First-principles data

When TaNb3Co4Ge4 in P-43m is calculated with PBEsol, the bulk modulus is 201 GPa.
We ran PBEsol on CdZn$_{3}$GeO$_{6}$ in R3m, No. 160 and found that its formation energy is -1.27 eV/atom.
We ran MS1 on Cs$_{3}$RbCl$_{4}$ in Cmmm, No. 65 (remark: doubtful) and found that its hole mass (harmonic mean over directions) is 2.202 m_e.
When Ca$_{2}$VAsO$_{7}$ in Cm, No. 8 (-0.5% uniaxial strain along [100]) is calculated with HSE06+BSE, the binding energy of the lowest direct exciton is 2.517 eV, the energy of the lowest bright exciton is 3.459 eV and the refractive index at 589 nm with excitons is 1.874.
When Zr$_{6}$Al$_{2}$GaN$_{3}$ in C2/m, No. 12 is calculated with PBEsol, the density of states within about 0.4 eV of the Fermi level is 0.371 states/eV per atom, the shear modulus (Hill average) is 84.13 GPa, the Young's modulus (Hill average) is 212.2 GPa, the highest zone-centre vibration of the computed cell is 530.4 cm⁻¹, the energy of mixing from Zr2GaN and Zr2AlN in the R-3m structure is 3.288 meV/atom and the Poisson's ratio (Hill average) is 0.261.
When Ti$_{2}$Zn in P6$_{3}$/mmc, No. 194 is calculated with PBEsol, the formation energy is -0.11 eV/atom.
We ran PBEsol on ScSi$_{2}$NbO$_{8}$ in I$\bar{4}$, No. 82 and found that its hole mass (harmonic mean over directions) is 1.423 m_e, its shear modulus (Hill average) is 102.5 GPa, its Young's modulus (Hill average) is 268.3 GPa, its elastic constant C11 is 454.2 GPa and its elastic constant C12 is 190.0 GPa.
When In$_{2}$PbBr$_{2}$I$_{2}$ in C2/m, No. 12 (+2.4% biaxial strain in the (100) plane) is calculated with PBEsol (remark: without LO-TO splitting), the highest zone-center phonon is 112 cm-1.
We ran r2SCAN+D3(BJ)-ATM on AgBC$_{4}$N$_{4}$ (silver tetracyanoborate) in P$\bar{4}$3m, No. 215 and found that its volume is 18.8 Å³/atom.
When HfTiC$_{2}$ in Pmmn, No. 59 is calculated with PBEsol, the bulk modulus is 254 GPa.
When BaSr5Si2O10 in Fmm2 (-3.6% biaxial strain in the (001) plane, other dimensions held) is calculated with HSE06, the calculated smallest direct gap is 5.453 eV.
When CaAl$_{2}$Ge$_{2}$O$_{8}$ in P$\bar{3}$, No. 147 (on the lattice of SrAl2Ge2O8) is calculated with HSE06+BSE, the binding energy of the lowest direct exciton is 0.942 eV, the energy of the lowest bright exciton is 4.599 eV and the refractive index at 589 nm with excitons is 1.732. In experiments on unstrained CaAl2Ge2O8 (phase not stated), the refractive index is 1.647 (at 589 nm, greatest principal value).
We ran HLE17 on CuAgB2S2Se2 in C2 (-1.6% biaxial strain in the (010) plane) and found that its calculated smallest direct gap is 2.713 eV.
We ran r²SCAN on Ni2As in Fm-3m (remark: without LO-TO splitting) and found that its highest zone-center phonon is 263 cm-1.
We ran SCAN0 on scheelite strontium tungsten oxide and found that its calculated band gap is 7.11 eV.
We ran vdW-DF3-opt2 on Ba$_{2}$Ir$_{2}$RhAuB$_{4}$ in C222, No. 21 and found that its density of states within about 0.2 eV of the Fermi level is 0.355 states/eV per atom.